With WC, we obtain for GaAl2P2Sb (I-4m2, no. 119) (lattice fixed to that of GaAl2P2As) (remark: doubtful) a hole effective mass mh* harmonically averaged over directions of 0.247 m_e. With PET-MAD-S 1.6 (machine-learned potential), we obtain for TiPtAl2 (P3m1, no. 156) (remark: without LO-TO splitting) a highest optical phonon frequency at Γ of 359 cm⁻¹.